First-principles data

According to ωB97M-V/C-PCM//B3LYP-D4, the aqueous cleavage of the Si-O bond of Si(OSiH3)2(CH3)-OSiH3 (a cluster model of a low-k organosilicate) by water (helped by F⁻) (3 further explicit waters, etchant at 1 mol/L, associative path) (remark: this method missed its lab check) has a base-10 logarithm of the per-bond Eyring rate in s⁻¹ at 25 °C and an etchant concentration of 1 mol L⁻¹ of -2.8.

According to PBE0-D3(BJ)/SMD//B3LYP-D4, wet-chemical oxidation of the Si-H bond in SiH2(OH)-H with aqueous PAA (peracetic acid) (explicit solvation by 3 extra waters, 1 molar etchant, oxidation in more than one elementary step) (remark: this method missed its lab check; the change with temperature is unreliable) has a base-10 logarithm of the per-bond Eyring rate in s⁻¹ at 80 °C and an etchant concentration of 1 mol L⁻¹ of -0.3.

According to r2SCAN-D4/SMD//B3LYP-D4, Ge-Ge bond breaking by HF in aqueous germanium etching (cluster model GeH2(GeH3)-GeH3) (with 6 extra water molecules treated explicitly, 1 mol L⁻¹ etchant, direct pathway involving no adduct) (remark: this method missed its lab check; the change with temperature is unreliable; ωB97M-V's barriers for Ge and SiGe are far above those from measured etch rates) has a base-10 logarithm of the per-bond Eyring rate in s⁻¹ at 80 °C and an etchant concentration of 1 mol L⁻¹ of -11.0.

At the PBE0-D3(BJ)/SMD//B3LYP-D4 level, HF attack on an InCl2(H2O)-NHIn(OH)2(H2O) cluster representing InN with In–N bond rupture in aqueous medium (explicit solvation by 3 further H2O, 1 mol dm⁻³ etchant, mechanism in which the metal first coordinates the new ligand) (remark: this method missed its lab check; the change with temperature is unreliable; the metal has fewer neighbors than in many solids, so may react far more easily than its film; the metal may hold too few waters; ωB97M-V's barriers on metals are below measured ones; forms with a further bridge, which can be much lower, were left out) shows a base-10 logarithm of the per-bond Eyring rate in s⁻¹ at 80 °C and an etchant concentration of 1 mol L⁻¹ of 4.0.